Calculated properties

MgHgS2 in R-3m | G0W0 with the Bethe-Salpeter equation (from r2SCAN) | energy of the lowest direct exciton by G0W0 and the Bethe-Salpeter equation 3.28 eV | calculated binding energy of the exciton that the optical gap counts 0.35 eV
NaLiMo2O2Br2F8 in P-1 | G0W0 with the Bethe-Salpeter equation (from r2SCAN) | energy of the lowest direct exciton by G0W0 and the Bethe-Salpeter equation 1.46 eV
Ag2ZnPtO4 in P-31m | G0W0 with the Bethe-Salpeter equation (from r2SCAN) | energy of the lowest direct exciton by G0W0 and the Bethe-Salpeter equation 1.36 eV | calculated binding energy of the exciton that the optical gap counts 0.12 eV
KMoOCl5 in C2/m | G0W0 with the Bethe-Salpeter equation (from r2SCAN) | energy of the lowest direct exciton by G0W0 and the Bethe-Salpeter equation 1.31 eV | binding energy of the lowest singlet exciton on G0W0's levels 1.33 eV
Be2PtS3 in P-4m2 | G0W0 with the Bethe-Salpeter equation (from r2SCAN) | energy of the lowest direct exciton by G0W0 and the Bethe-Salpeter equation 2.46 eV | calculated binding energy of the exciton that the optical gap counts 0.22 eV
RuC (ruthenium carbide) in F-43m | G0W0 with the Wannier-Mott model (from r2SCAN) (remark: with the binding by the Wannier-Mott model) | energy of the lowest direct exciton by G0W0 and the Bethe-Salpeter equation 1.13 eV
GaAlP2 in Pna21 | G0W0 with the Wannier-Mott model (from r2SCAN) (remark: with the binding by the Wannier-Mott model) | energy of the lowest direct exciton by G0W0 and the Bethe-Salpeter equation 2.67 eV
Zn2AsN3 in Cmc21 | G0W0 with the Wannier-Mott model (from r2SCAN) (remark: with the binding by the Wannier-Mott model) | energy of the lowest direct exciton by G0W0 and the Bethe-Salpeter equation 3.21 eV